Within CCSD(T)//ωB97X-D3(BJ), gaseous LaCl (name: lanthanum monochloride) (remark: not checked against measurements) is found to have a VDE (anion) of 1.14 eV.